tetragonal Ta5Mo4Fe (001) (P4/mmm) was studied in r2SCAN, where its surface energy γ equals 2.91 J/m².

The (102) surface of chalcopyrite CuInS2 (I-42d) was studied in r2SCAN, where its surface energy γ equals 0.57 J/m².

Within r2SCAN+rVV10, tetragonal La2Sc2O (001) (P4/mmm) is found to have a surface energy γ of 1.00 J/m².

orthorhombic Na2MnCr2O6 (001) (Cmcm) was studied in r2SCAN+U (remark: may be polar), where its surface energy γ equals 1.75 J/m².

The (111) surface of Cu2CdGeTeS3 (Cm) was studied in r2SCAN, where its surface energy γ equals 0.43 J/m².

Within r2SCAN+rVV10, orthorhombic Ba3BiAs4 (012) (Immm) is found to have a surface energy γ of 0.54 J/m².

Within r2SCAN, triclinic Cu2HgSiTe2Se2 (011) (P1) is found to have a surface energy γ of 0.31 J/m².

hexagonal Sc3GeN2 (10-12) (P63/mmc) was studied in r2SCAN+rVV10, where its surface energy γ equals 1.98 J/m².